DFT results

| Formula | Symmetry | System | Method | Remark | Result |
|---|---|---|---|---|---|
| beta-Si<sub>3</sub>N<sub>4</sub> | P6<sub>3</sub>/m | C substituting for Si adjacent to a H interstitial defect, lowest formation energy configuration for each q | DD-r2SCAN | not checked against measurements | relaxation volume of the defect with charge -3, electron chemical potential at the VBM 5.4 Å^3; relaxation volume (charge state -3, electron reservoir at the CBM) -1.4 Å^3; slope of defect formation energy vs. (001) biaxial tensile strain, charge state -3, Fermi level at VBM -135 meV/%; strain derivative of the defect formation energy for uniaxial stress along [100] (tensile strain positive), charge state -3, E<sub>F</sub> at the VBM, minimum over defect orientations -132 meV/%; max. dE_f/dε over orientations (uniaxial stress ∥ [100], tensile ε > 0, q = -3, E<sub>F</sub> = E<sub>VBM</sub>) 128 meV/% |
| Cu | Fm-3m | vanadium on a lattice site | r2SCAN meta-GGA | - | Ω<sub>rel</sub> (supercell size: 216 sites) 4.0 Å^3; shortest defect–Cu distance 2.56 Å; Q<sub>Bader</sub>(V), defect atom 1.01 e; local magnetic moment of the V defect atom, positive when parallel to the cell's total moment 2.03 Bohr magnetons |
| diamond cubic Si | Fd-3m | Tc on a lattice site, lowest formation energy configuration for each q | r2SCAN meta-GGA | - | relaxation volume of the defect with charge +1, electron chemical potential at the VBM 3.0 Å^3; relaxation volume (charge state +1, electron reservoir at the CBM) 0.2 Å^3; slope of defect formation energy vs. (001) biaxial tensile strain, charge state +1, Fermi level at VBM -23 meV/%; rate of change of formation energy with axial tensile strain, stress applied along [110] only, charge +1, electron chemical potential at the valence band maximum -11 meV/% |
| bixbyite In<sub>2</sub>O<sub>3</sub> | Ia-3 | Ti substituting for In, lowest formation energy configuration for each q | DD-r2SCAN | not checked against measurements | relaxation volume of the defect with charge +1, electron chemical potential at the VBM -7.4 Å^3; relaxation volume (charge state +1, electron reservoir at the CBM) -1.7 Å^3; min. slope of formation energy vs. (001) biaxial tensile strain across orientational variants of the defect, q = +1, E<sub>F</sub> = VBM 77 meV/%; biaxial strain coefficient of the defect formation energy ((001) plane, tensile positive), highest value over all orientations, charge state +1, Fermi energy at the valence-band edge 90 meV/%; strain derivative of the defect formation energy for uniaxial stress along [110] (tensile strain positive), charge state +1, E<sub>F</sub> at the VBM, minimum over defect orientations 26 meV/%; max. dE_f/dε over orientations (uniaxial stress ∥ [110], tensile ε > 0, q = +1, E<sub>F</sub> = E<sub>VBM</sub>) 31 meV/% |
| hexagonal La<sub>2</sub>O<sub>3</sub> | P-3m1 | In substituting for La adjacent to the La vacancy, in the energetically most favorable arrangement on its migration route | DFT (PBEsol) | a rival form or path lies close; not checked against measurements | relaxation volume of the defect with charge -3, electron chemical potential at the VBM 4.9 Å^3; relaxation volume (charge state -3, electron reservoir at the CBM) 3.9 Å^3 |
| NiSi | Pnma | F interstitial defect, most favorable site, F coordination: 1 Si + 2 Ni, host Si off-lattice | r2SCAN meta-GGA | rough, from a coarse k-mesh | trace of the relaxation volume tensor 14.6 Å^3 |
| β-Ga2O3 | C2/m | Ge on Ga's site next to interstitial H, in its lowest form at each charge | HSE06 hybrid DFT | not checked against measurements | relaxation volume ΔV<sub>rel</sub> of the 0 charge state 3.6 Å^3; formation energy sensitivity to equibiaxial tensile strain in the (001) plane for the defect with charge 0, ∂E<sub>form</sub>/∂ε -10 meV/%; strain derivative of the defect formation energy under uniaxial tension along [100], charge state 0 -39 meV/% |
| Al<sub>3</sub>Zr<sub>4</sub> | P6/mmm | Cl interstitial defect | r2SCAN meta-GGA | a host atom left its site as it relaxed | Ω<sub>rel</sub> (supercell size: 189 sites) 21.7 Å^3; shortest defect–Al distance 2.21 Å; Q<sub>Bader</sub>(Cl), defect atom -1.22 e |
| FeSi-type CoSi | - | W substituting for Co | RPBE | not checked against measurements | trace of the relaxation volume tensor 11.1 Å^3; local moment of the impurity atom 0.0 Bohr magnetons; difference in total spin moment between the defective and perfect supercells, M(defect) − M(perfect) 0.0 Bohr magnetons; strain derivative of the formation energy under tensile biaxial strain in the (001) plane -174 meV/%; ∂E<sub>form</sub>/∂ε for [100] uniaxial loading with free lateral relaxation, tensile strain positive -62 meV/% |
| monoclinic HfO<sub>2</sub> | - | H interstitial defect adjacent to a native O interstitial, lowest formation energy configuration for each q | HSE06 hybrid DFT | not checked against measurements | relaxation volume of the defect with charge +1, electron chemical potential at the VBM 3.5 Å^3; relaxation volume (charge state +1, electron reservoir at the CBM) 3.6 Å^3; slope of defect formation energy vs. (001) biaxial tensile strain, charge state +1, Fermi level at VBM -50 meV/%; rate of change of formation energy with axial tensile strain, stress applied along [100] only, charge +1, electron chemical potential at the valence band maximum 25 meV/% |
| ordered Hf<sub>0.5</sub>Zr<sub>0.5</sub>O<sub>2</sub> | Pc | F substituting for O adjacent to Si substituting for Hf, chemically ordered alloy, most stable configuration at every charge state | r2SCAN meta-GGA | not checked against measurements | relaxation volume of the defect with charge -1, electron chemical potential at the VBM 7.1 Å^3; relaxation volume (charge state -1, electron reservoir at the CBM) 5.0 Å^3; slope of defect formation energy vs. (001) biaxial tensile strain, charge state -1, Fermi level at VBM -232 meV/%; rate of change of formation energy with axial tensile strain, stress applied along [100] only, charge -1, electron chemical potential at the valence band maximum -72 meV/% |
| MgO | Fm-3m | Ti on Mg's site next to a vacancy of Mg, in the lowest form on its migration path | r2SCAN meta-GGA | not checked against measurements | relaxation volume ΔV<sub>rel</sub> of the 0 charge state 0.8 Å^3 |
| bcc Fe | Im-3m | Ru on a lattice site | RPBE | this method missed its lab check | trace of the relaxation volume tensor 5.1 Å^3; strain derivative of the formation energy under tensile biaxial strain in the (110) plane -63 meV/%; ∂E<sub>form</sub>/∂ε for [100] uniaxial loading with free lateral relaxation, tensile strain positive -17 meV/% |
| ZnGaInO<sub>4</sub> | P2/m | S interstitial defect, cation-ordered cell, lowest-energy image of the migration path | r2SCAN meta-GGA | a rival form or path lies close; not checked against measurements | relaxation volume ΔV<sub>rel</sub> of the 0 charge state 21.3 Å^3 |
| cubic Y<sub>2</sub>O<sub>3</sub> | - | H interstitial defect, lowest formation energy configuration for each q | DD-r2SCAN | not checked against measurements | relaxation volume of the defect with charge +1, electron chemical potential at the VBM 2.5 Å^3; relaxation volume (charge state +1, electron reservoir at the CBM) 7.1 Å^3; min. slope of formation energy vs. (001) biaxial tensile strain across orientational variants of the defect, q = +1, E<sub>F</sub> = VBM -44 meV/%; biaxial strain coefficient of the defect formation energy ((001) plane, tensile positive), highest value over all orientations, charge state +1, Fermi energy at the valence-band edge 15 meV/%; strain derivative of the defect formation energy for uniaxial stress along [110] (tensile strain positive), charge state +1, E<sub>F</sub> at the VBM, minimum over defect orientations -29 meV/%; max. dE_f/dε over orientations (uniaxial stress ∥ [110], tensile ε > 0, q = +1, E<sub>F</sub> = E<sub>VBM</sub>) 17 meV/% |
| diamond (C) | - | Al on a lattice site, lowest formation energy configuration for each q | DD-r2SCAN | - | relaxation volume of the defect with charge -1, electron chemical potential at the VBM 10.2 Å^3; relaxation volume (charge state -1, electron reservoir at the CBM) 9.3 Å^3; slope of defect formation energy vs. (001) biaxial tensile strain, charge state -1, Fermi level at VBM -531 meV/%; rate of change of formation energy with axial tensile strain, stress applied along [110] only, charge -1, electron chemical potential at the valence band maximum -263 meV/% |
| 4H-SiC | P6<sub>3</sub>mc | O substituting for C adjacent to the Si vacancy, lowest formation energy configuration for each q | r2SCAN meta-GGA | not checked against measurements | relaxation volume of the defect with charge -1, electron chemical potential at the VBM -0.1 Å^3; relaxation volume (charge state -1, electron reservoir at the CBM) -0.5 Å^3; slope of defect formation energy vs. (001) biaxial tensile strain, charge state -1, Fermi level at VBM 29 meV/%; strain derivative of the defect formation energy for uniaxial stress along [100] (tensile strain positive), charge state -1, E<sub>F</sub> at the VBM, minimum over defect orientations -19 meV/%; max. dE_f/dε over orientations (uniaxial stress ∥ [100], tensile ε > 0, q = -1, E<sub>F</sub> = E<sub>VBM</sub>) 65 meV/% |
| rock-salt ZrN | Fm-3m | W on Zr's site | r2SCAN meta-GGA | not checked against measurements | trace of the relaxation volume tensor -4.4 Å^3; strain derivative of the formation energy under tensile biaxial strain in the (001) plane 113 meV/%; ∂E<sub>form</sub>/∂ε for [100] uniaxial loading with free lateral relaxation, tensile strain positive 46 meV/% |
| zinc-blende ZnS | F-43m | interstitial O, in the lowest form on its migration path | DFT (PBEsol) | not checked against measurements | relaxation volume ΔV<sub>rel</sub> of the 0 charge state 11.3 Å^3 |
| Nb | Im-3m | I on a lattice site | r2SCAN meta-GGA | - | Ω<sub>rel</sub> (supercell size: 216 sites) 3.8 Å^3; shortest defect–Nb distance 2.93 Å; Q<sub>Bader</sub>(I), defect atom -0.95 e |
| m-ZrO<sub>2</sub> | - | native O interstitial, lowest formation energy configuration for each q | HSE06 hybrid DFT | not checked against measurements | relaxation volume of the defect with charge -2, electron chemical potential at the VBM 1.1 Å^3; relaxation volume (charge state -2, electron reservoir at the CBM) 2.3 Å^3; slope of defect formation energy vs. (001) biaxial tensile strain, charge state -2, Fermi level at VBM -18 meV/%; rate of change of formation energy with axial tensile strain, stress applied along [100] only, charge -2, electron chemical potential at the valence band maximum 9 meV/% |
| RuSi | Pm-3m | Ni substituting for Ru | r2SCAN meta-GGA | - | Ω<sub>rel</sub> (supercell size: 216 sites) -1.9 Å^3; shortest defect–Si distance 2.48 Å; Q<sub>Bader</sub>(Ni), defect atom -0.23 e |
| wurtzite ZnO | - | Mg substituting for Zn, lowest formation energy configuration for each q | DD-r2SCAN | not checked against measurements | relaxation volume ΔV<sub>rel</sub> of the 0 charge state -0.1 Å^3; formation energy sensitivity to equibiaxial tensile strain in the (001) plane for the defect with charge 0, ∂E<sub>form</sub>/∂ε -5 meV/%; strain derivative of the defect formation energy under uniaxial tension along [100], charge state 0 -1 meV/% |
| Ag | Fm-3m | Be on Ag's site at the intrinsic stacking fault on (111) | r2SCAN (VASP) | - | relaxation volume at a bulk-like site far from the fault plane -6.8 Å^3 |
| W | Im-3m | migration of the W vacancy, self-diffusion | r2SCAN meta-GGA | - | relaxation volume in the lowest-energy state -5.0 Å^3; relaxation volume at the saddle point -4.4 Å^3 |
| Ru | P6<sub>3</sub>/mmc | Mg on a lattice site | r2SCAN meta-GGA | - | Ω<sub>rel</sub> (supercell size: 216 sites) 2.6 Å^3; shortest defect–Ru distance 2.69 Å; Q<sub>Bader</sub>(Mg), defect atom 1.60 e |
| rhombohedral LaAlO3 | R-3c | Cu on Al's site, in its lowest form at each charge | DD-r2SCAN | rough, as the host's stress is far from linear; not checked against measurements | relaxation volume of the defect with charge -2, electron chemical potential at the VBM 14.5 Å^3; relaxation volume (charge state -2, electron reservoir at the CBM) 17.1 Å^3; slope of defect formation energy vs. (001) biaxial tensile strain, charge state -2, Fermi level at VBM -318 meV/%; rate of change of formation energy with axial tensile strain, stress applied along [100] only, charge -2, electron chemical potential at the valence band maximum -75 meV/% |
| Al<sub>3</sub>Ru<sub>2</sub> | I4/mmm | off-center substitutional C at the Al site, Al 4e site | r2SCAN meta-GGA | - | Ω<sub>rel</sub> (supercell size: 245 sites) -3.0 Å^3; shortest defect–Ru distance 2.05 Å; Δr(C), displacement of the defect atom from the site centre 0.92 Å |
| B2 AlNi | - | Re substituting for Al | r2SCAN meta-GGA | not checked against measurements | trace of the relaxation volume tensor 3.6 Å^3; local moment of the impurity atom 0.9 Bohr magnetons; difference in total spin moment between the defective and perfect supercells, M(defect) − M(perfect) 1.9 Bohr magnetons; strain derivative of the formation energy under tensile biaxial strain in the (001) plane -28 meV/%; ∂E<sub>form</sub>/∂ε for [100] uniaxial loading with free lateral relaxation, tensile strain positive -9 meV/% |
| wurtzite GaN | P63mc | Mo on Ga's site, in its lowest form at each charge | DD-r2SCAN | not checked against measurements | relaxation volume of the defect with charge +2, electron chemical potential at the VBM 5.4 Å^3; relaxation volume (charge state +2, electron reservoir at the CBM) 17.5 Å^3; slope of defect formation energy vs. (001) biaxial tensile strain, charge state +2, Fermi level at VBM -194 meV/%; strain derivative of the defect formation energy for uniaxial stress along [100] (tensile strain positive), charge state +2, E<sub>F</sub> at the VBM, minimum over defect orientations -70 meV/%; max. dE_f/dε over orientations (uniaxial stress ∥ [100], tensile ε > 0, q = +2, E<sub>F</sub> = E<sub>VBM</sub>) -56 meV/% |
| Mo | Im-3m | Ta on a lattice site | r2SCAN meta-GGA | - | Ω<sub>rel</sub> (supercell size: 216 sites) 2.0 Å^3; shortest defect–Mo distance 2.75 Å; Q<sub>Bader</sub>(Ta), defect atom 0.61 e |
| Al<sub>3</sub>Ni<sub>2</sub> | P-3m1 | Al-on-Ni antisite defect | r2SCAN meta-GGA | - | Ω<sub>rel</sub> (supercell size: 135 sites) 8.8 Å^3 |